TASK gives the (100) surface of Mg3Pt7 (space group C2/m) (6.9 Å film) a workfunction of 3.59 eV.

DFT-LDA predicts that the (100) surface of Ti2VSi2 (space group P4/mbm) (6.4 Å film) (remark: doubtful) has a workfunction of 4.26 eV.

vdW-DF-C09 gives the (010) facet of La<sub>6</sub>C<sub>2</sub>N (space group C2/m) (5.5-Å-thick slab) a workfunction of 1.73 eV.

HSE predicts that the (100) facet of CuInSn (space group P4/nmm) (11.2-Å-thick slab) has a workfunction of 4.30 eV.

BEEF-vdW gives the (110) facet of RhPdZnAl (space group P4mm) (4.3-Å-thick slab) a workfunction of 4.85 eV.

r²SCAN gives a slab model of the (001) surface of AuCuIn (ca. 14 Å thick, in the ordered crystal's own setting) a workfunction of 4.28 eV.

r²SCAN predicts that the (10-10) facet of PdNi<sub>2</sub>Au<sub>3</sub>Sn<sub>6</sub> (space group P-3m1) (7.1-Å-thick slab) has a workfunction of 4.29 eV.

GGA-PBEsol gives the (10-10) facet of Ti<sub>2</sub>AlN MAX phase (12.8-Å-thick slab) a workfunction of 3.81 eV.

DFT-LDA predicts that the (100) surface of Sc3SeS2 (space group Immm) (5.5 Å film) has a workfunction of 3.04 eV.

r²SCAN gives the (010) surface of ScPdAu4 (space group C2/m) (4.3 Å film) a workfunction of 5.02 eV.

r²SCAN predicts that the (100) facet of BaMg<sub>2</sub>AuSi (space group I4mm) (6.8-Å-thick slab) has a workfunction of 3.48 eV.

r2SCAN-L gives the (11-20) facet of Ba<sub>2</sub>PtCuZn<sub>6</sub> (space group R-3m) (9.9-Å-thick slab) a workfunction of 3.26 eV.

r²SCAN predicts that the (100) facet of Nb<sub>2</sub>In<sub>5</sub> (space group P4/mbm) (15.0-Å-thick slab) has a workfunction of 4.12 eV.

HSE predicts that the (001) surface of TiCuSb (space group I4/mmm) (6.7 Å film) has a workfunction of 3.70 eV.

r²SCAN predicts that the (100) facet of ZrMo<sub>2</sub>B<sub>4</sub> (space group Immm) (7.8-Å-thick slab) has a workfunction of 4.32 eV.

HISS predicts that the (11-20) facet of CrV<sub>2</sub>MoN<sub>4</sub> (space group P3m1) (6.8-Å-thick slab) (remark: doubtful: this k-mesh is coarse for a metal) has a workfunction of 4.30 eV.